First-principles data

Q: What does PBE0-D3(BJ)//ωB97X-D3(BJ) give for the reactant complex for gas-phase abstraction from RhH(CO)4 by OH to give Rh(CO)4 and H2O (doublet) (remark: not checked against measurements)?
A: The H_rel (298 K, separated reactants as zero) is -40.4 kJ/mol.

Task: estimate the DFT-LDA result for Pca21-phase ZrO2 doped with 3.12% Gd and 3.12% Sc (cation-site basis) and containing 1.56% compensating O vacancies (O-site basis) (stress-free, one quasi-random Zr30GdScO63 cell, uniform polarization reversal with oxygen crossing the cation planes, through Pbcm) (remark: not checked against measurements).
Answer: polarization switching barrier 132.4 meV per formula unit, ΔE(reversed − initial), same dopant site occupancy 2.6 meV per formula unit and switched charge density along c divided by two (P_s) 66.2 μC/cm2

Q: What does r²SCAN give for one Ru interstitial in carbon-doped oxide (SiCOH) with a methyl-to-Si ratio of 1/3 (charge +2, Fermi level at mid-gap, mean over cells' lowest sites) (remark: not checked against measurements; the glass is a bond-switching model)?
A: The E_sol vs. bulk Ru is 6.92 eV and the insertion energy relative to an isolated Ru atom is 0.65 eV.

Task: estimate the r2SCAN-D4//PBE0-D3(BJ) result for the gas-phase reaction HfCp(OiPr)3 → HfCp(OH)(OiPr)2 + propene (remark: not checked against measurements).
Answer: reaction enthalpy change, ΔH_rxn (298 K) 74.3 kJ/mol

Q: What does HSE give for Pt2CuAl (P4/mmm) (r2SCAN structure)?
A: The resistivity–mean free path product for transport along a, constant-λ approximation is 22.9 ×10⁻¹⁶ Ω m², the resistivity–mean free path product for transport along c, constant-λ approximation is 13.6 ×10⁻¹⁶ Ω m² and the resistivity scaling figure of merit ρλ (constant-λ approximation, from orientation-averaged σ) is 18.7 ×10⁻¹⁶ Ω m².

Task: estimate the HSE06 on r2SCAN geometries result for an In atom (bonded to 5 O; 3.76 Å from the defect) at an O vacancy holding two H (charge 0; as two H on metals; the missing O was bonded to 3 In; nearest metals In at 2.0 Å, In at 2.2 Å, In at 2.5 Å, Zn at 2.6 Å and In at 3.6 Å) in amorphous In-Ga-Zn-O (In:Ga:Zn = 3:1:1) (remark: such values missed their lab check, which had only other elements; a learned potential made the glass).
Answer: ¹¹⁵In NQCC (C_Q) 106 MHz

Q: What does PBE0-D3(BJ)/SMD//B3LYP-D4 give for Ge-H oxidation of GeH(GeH3)F-H (Ge cluster model) by H2O2(aq) (3 further explicit waters, etchant at 1 mol/L, multistep oxidation) (remark: this method missed its lab check; ωB97M-V's barriers for Ge and SiGe are far above those from measured etch rates)?
A: The effective activation Gibbs energy at 25 °C (maximum rise above the lowest preceding minimum, reactants included) is 130.3 kJ/mol and the log10(k_Eyring/s⁻¹) per bond at 25 °C with 1 mol/L etchant is -10.0.

Q: What does r2SCAN on r2SCAN+rVV10 geometries give for a substrate-free Hf0.5Zr0.5O2 film 6 cation layers thick, cut parallel to the (100) plane of the non-polar Pbcn crystal (indexed on a 4.9 × 5.7 × 5.2 Å cell, Hf and Zr in alternate planes, with 1 H2O taken up on each face per 30 Å² cell) (remark: not checked against measurements)?
A: The energy measured from the monoclinic (P21/c) bulk and a reservoir of free H2O at 0 K is 392.6 meV per cation and the total energy of the corresponding bulk phase relative to the bulk m-phase (P21/c) is 107.4 meV per cation.

Q: What does HSE06 on r2SCAN geometries give for an In atom (bonded to 5 O; 3.12 Å from the defect) at an O vacancy holding two H (charge 0; as two H on metals; the missing O was bonded to 1 In, 1 Ga and 1 Zn; nearest metals Ga at 2.2 Å, Zn at 2.2 Å, In at 2.3 Å, Zn at 3.3 Å and Zn at 3.5 Å) in amorphous In-Ga-Zn-O (In:Ga:Zn = 1:3:6) (remark: such values missed their lab check, which had only other elements; a learned potential made the glass)?
A: The ¹¹⁵In NQCC (C_Q) is 290 MHz.

Task: estimate the HSE06 on r2SCAN geometries result for an In atom (bonded to 5 O; 2.69 Å from the defect) at interstitial H (charge +1; as a hydroxyl; nearest metals Zn at 2.4 Å, Ga at 2.5 Å, In at 2.7 Å, Zn at 2.8 Å and Ga at 3.1 Å) in amorphous In-Ga-Zn-O (In:Ga:Zn = 2:1:1) (remark: such values missed their lab check, which had only other elements; a learned potential made the glass).
Answer: ¹¹⁵In NQCC (C_Q) -501 MHz

Task: estimate the ωB97M-V/SMD//B3LYP-D4 with no outer waters result for the reaction [Sn(OH)4(H2O)2] + C6H6O2 ⇌ [Sn(C6H4O2)(OH)2(H2O)2] + 2 H2O in aqueous solution (ligand, in any protonation state: catecholate) (remark: not checked against measurements, and ωB97M-V/SMD's mean absolute error on binding constants is 8.1 log units).
Answer: log10(K_eq) at T = 25 °C 4.7 and standard molar Gibbs energy of reaction at 25 °C -27.1 kJ/mol

Q: What does r2SCAN+SOC + Boltzmann transport with a constant mean free path give for Li3Pb (Fm-3m) (r2SCAN structure) (remark: the same calculation in r2SCAN missed its lab check)?
A: The low-field ordinary Hall constant at 295 K (positive if hole-like) is 3.21 ×10⁻¹⁰ m³/C.